Crystal  Space group  System  Functional  Remark  Result  lab value
MoTaHf2Ge2  Pmc21, #26  -  DFT (r2SCAN)  -  unit-cell edge length a 3.564 Å; unit-cell parameter b 8.435 Å; unit-cell edge length c 6.988 Å; density 12.32 g cm⁻³; mean NN distance 2.647 Å  -
Sn2NbS4Se2  P3m1, #156  -  vdW-DF2  doubtful: it includes the strain energy of another functional's geometry  E_f -0.27 eV atom⁻¹  -
Pb4SnSe3Te2  I4mm  +1% biaxial strain in the (001) plane  AM05  -  calculated electronic band gap 0.46 eV  -
CdHg3S4  P-43m  on the lattice of MgHg3S4  DFT (PBEsol)  -  speed of sound (longitudinal, polycrystalline) 3.514 km s⁻¹; polycrystalline shear wave velocity 1.427 km s⁻¹; θD from the mean sound velocity 165.2 K  -
Mg4SeSTe2  P1, #1  -  PET-MAD-S 1.6 (machine-learned potential)  -  volume per atom 28.8 Å³ per atom  -
Sn2In4Ag2Au3Cu  Amm2, #38  -  hybrid DFT (HSE06)  doubtful: the k-mesh, or the interpolation on it, may be too coarse  DOS near EF (about ±0.4 eV) 0.361 states/eV per atom  -
Al2B4PAs5  Cm, #8  -  SevenNet-l3i5 (machine-learned potential)  -  E_f -0.08 eV atom⁻¹  -
CuAsSeTe  R-3m, #166  -  rSCAN  -  calculated smallest direct gap 0.610 eV  -
CaKPO4  P21/c, #14  -  DFT (r2SCAN)  -  volume per atom 16.8 Å³ per atom  -
Ta4C3P  R-3m, #166  -  WC  -  DOS near EF (about ±0.2 eV) 0.393 states/eV per atom  -
C4H4TlI3N2  P-1, #2  -  rVV10  -  volume per atom 20.2 Å³ per atom  -
Au6Si  P4/mmm  -  DFT (r2SCAN)  -  bulk elastic modulus 144 GPa  -
BaSr5Au4Zn4As8  C2/m  at 1 GPa  DFT (r2SCAN)  -  unit-cell edge length a 32.42 Å; unit-cell parameter b 4.402 Å; unit-cell edge length c 7.620 Å; density 6.987 g cm⁻³; mean NN distance 2.725 Å; shortest Au nearest-neighbour distance 2.516 Å  -
Co3Hf  Pm-3m, #221  -  DFT (r2SCAN)  -  net spin moment 0.69 μB/atom  Co3Hf (C15, Fd-3m): saturation moment per atom 0.09 μB
CaSb2RuO6  R3, #146  -  hybrid DFT (HSE06)  doubtful  maximum local spin moment 1.343 μ_B  -
Cu2HgSnS2Se2  P1  -  DFT (PBEsol)  -  reflectance at 589 nm 33.38 %; index of refraction n for 589 nm light 3.123; imaginary part of the refractive index at 589 nm 1.323; index of refraction n for 193 nm light 1.995; imaginary part of the refractive index at 193 nm 1.850  -